Task: estimate the PBEsol on rescaled r2SCAN geometries result for the V_Ni–C complex in orthorhombic NiSi in Pnma, no. 62 (remark: not checked against measurements).
Answer: log10 of the vacancy concentration per host atom required to trap 50% of the C at 100 °C -23.1, log10 of the vacancy concentration per host atom required to trap 50% of the C at 400 °C -12.8 and log10 of the vacancy concentration per host atom required to trap 50% of the C at 800 °C -8.0

Q: What does r2SCAN give for the V_Nb–C complex in hexagonal NbN in P-6m2, no. 187 (remark: not checked against measurements)?
A: The log10 of the vacancy concentration per host atom required to trap 50% of the C at 100 °C is -29.6, the log10 of the vacancy concentration per host atom required to trap 50% of the C at 400 °C is -16.5 and the log10 of the vacancy concentration per host atom required to trap 50% of the C at 800 °C is -10.5.